Crystal; Symmetry; Case; Functional; Remark; Result
orthorhombic Au9CuAg2; Cmmm, No. 65; -; PET-OMat-S (machine-learned potential); -; energy of formation -0.02 eV/atom
IrAgCu2Al4; P3m1; neutral Ag vacancy, 32-atom cell; HSE06 hybrid DFT; -; density of states within about 0.4 eV of the Fermi level 0.203 states/eV per atom
orthorhombic BiSb3Te6; Imm2, No. 44; -; HSE06 hybrid DFT; doubtful: it includes the strain energy of another functional's geometry; energy of formation 0.04 eV/atom
orthorhombic In4FeRu3Ga4; Imm2, No. 44; -; PET-OMat-S (machine-learned potential); -; volume 17.2 Å³/atom
trigonal Hf2TiSSe5; P3m1, No. 156; As_S, sublattice concentration 1/4; HSE06+D3(BJ); doubtful: it includes the strain energy of another functional's geometry; substitution energy 2.96 eV
monoclinic TaWMo3 (010); Cm, No. 8; 4.5 Å thin film; r2SCAN meta-GGA; -; surface energy 3.02 J/m2
orthorhombic Y2ScRh3 (100); Cmmm, No. 65; 9.4 Å thin film; PET-OMat-S (machine-learned potential); -; surface energy 1.27 J/m2
trigonal PdAuSnBi (11-20); P3m1, No. 156; 6.4 Å thin film; HSE06 hybrid DFT; doubtful; density of states within about 0.2 eV of the Fermi level 0.576 states/eV per atom
cubic YAu5; F-43m, No. 216; neutral Vac_Au (6-fold site), cell size N_atoms = 24; r2SCAN meta-GGA; -; density of states within about 0.4 eV of the Fermi level 0.425 states/eV per atom
hexagonal SrPt3Al2; P6/mmm, No. 191; Sn_Al, sublattice concentration 1/12; r2SCAN meta-GGA; -; "lattice constant a 5.713 Å; lattice constant c 3.927 Å; mean distance from the doped site to its 6 nearest neighbours 2.672 Å; change in volume per atom 1.365 %"
tetragonal Ti5Mn4Fe (101); P4/mmm, No. 123; 5.8 Å thin film; r2SCAN meta-GGA; doubtful; surface energy 1.96 J/m2
triclinic ordered LaAl0.75Ga0.25O3; P-1, No. 2; -; DFT (PBEsol); -; energy of formation -3.24 eV/atom